Calculated properties

With r2SCAN+U, we obtain for Mg$_{3}$MnO$_{4}$ (Pmmm) a hole mass along the b-axis of 1.9 m_0, a m$_{h}$* along a of 2.5 m_0 and a c-axis hole mass m$_{h}$,c of 3.4 m_0.
Calculations on AgCl$_{6}$MoNa (P$\bar{3}$1c) with r2SCAN+U yield an effective hole mass parallel to the ab plane of 3.2 m_0 and a c-axis hole mass m$_{h}$,c of 1.5 m_0.
Calculations on C$_{4}$CaO$_{12}$Zn$_{3}$ (R32) with r²SCAN yield an effective hole mass parallel to the ab plane of 2.7 m_0 and a c-axis hole mass m$_{h}$,c of 6.8 m_0.
With r²SCAN, we obtain for K$_{2}$O$_{6}$PuSr$_{2}$ (C2/m) a hole mass m$_{h}$ at 13 degrees from [10$\bar{1}$] of 9.5 m_0 and a hole mass m$_{h}$ at 11 degrees from [101] of 24 m_0.